crystal; symmetry; method; result
RaSr3Sn4O12; Amm2; r²SCAN; E_form -2.44 eV/atom
PdCuGa; C2/m; r²SCAN; "Vzz(Pd) -3.96 ×10²¹ V/m²; electric field gradient asymmetry η at the palladium nucleus 0.79; Pd NQCC (absolute value) 63.1 MHz; maximum palladium nuclear quadrupole resonance (NQR) frequency 17.3 MHz; Vzz(Cu) -1.73 ×10²¹ V/m²; electric field gradient asymmetry η at the copper nucleus 0.10"
Rb2MnGeBr6; Fm-3m; r2SCAN+U+rVV10; separation of the two highest valence bands in the VBM spin channel 0.35 eV
AuCr2S4; Fd-3m; r²SCAN; "NN Cr–S separation 2.40 Å; NN Au–S separation 2.42 Å"
LaSc2NiIr2Sn3; Amm2; r²SCAN; "mean La Bader volume 19.5 Å^3; mean Sc Bader volume 11.3 Å^3; mean Ni Bader volume 16.3 Å^3; mean Ir Bader volume 26.8 Å^3; mean Sn Bader volume 22.5 Å^3"
SrCaPd2In4; Amm2; r²SCAN; "hyperbolic bandwidth 0.00 eV; mean interband ε″ (800–2500 nm) 29"
CaAuZn2Ga; Imm2; r²SCAN; "NN Au–Zn separation 2.53 Å; nearest-neighbour Zn–Zn distance 2.53 Å; NN Zn–Ga separation 2.54 Å; NN Ca–Au separation 3.19 Å"
LaMnZn11; C2/m; r²SCAN; "Vzz(La) 6.98 ×10²¹ V/m²; electric field gradient asymmetry η at the lanthanum nucleus 0.77; La NQCC (absolute value) 34.8 MHz; maximum lanthanum nuclear quadrupole resonance (NQR) frequency 6.98 MHz; Vzz(Mn) -1.68 ×10²¹ V/m²; electric field gradient asymmetry η at the manganese nucleus 0.16"